We ran DFT (r2SCAN) on tetragonal Fe2Co4InGa [#123] and found that its net moment is 1.33 μB/atom.

When a (1 1 0)-oriented surface of tetragonal LaTa2Fe3 [#123] (4.3 Å film) is calculated with r²SCAN+rVV10, the net moment is 0.55 μB/atom.

When a neutral vanadium-site vacancy (v_V) in tetragonal VNi2Al [#123] (32-atom cell) is calculated with DFT-LDA, the density of states within about 0.4 eV of the Fermi level is 0.860 states/eV per atom.

We ran DFT (r2SCAN) on tetragonal Mg4AgGa5 [#123] (remark: doubtful) and found that its density of states within about 0.2 eV of the Fermi level is 0.294 states/eV per atom.

We ran DFT (r2SCAN) on a (1 0 0)-oriented surface of tetragonal Zr2RuGe2 [#127] (9.7 Å film) and found that its work function is 3.97 eV.

We ran DFT (r2SCAN) on rhombohedral Sc3Ti5N8 [#166] and found that its density of states within about 0.4 eV of the Fermi level is 0.344 states/eV per atom.

When LaIrAl6 [P4/mmm] is calculated with DFT (r2SCAN), the density of states within about 0.4 eV of the Fermi level is 0.308 states/eV per atom.

We ran DFT-LDA on a neutral In vacancy (site 4 of 5) in In5Ga2As2Sb5 [R3m] (42-atom cell) and found that its density of states within about 0.4 eV of the Fermi level is 0.220 states/eV per atom.